Calculated properties

| Crystal | Theory | Remark | Electron barrier from the first layer into the second [eV] |
|---|---|---|---|
| Ge/In0.0625Al0.25Ga0.6875As0.75P0.25 heterojunction, (110) orientation, at the in-plane lattice constant of Ge | HSE06 + spin-orbit coupling | this method failed a lab check: barrier for electrons | 0.194 |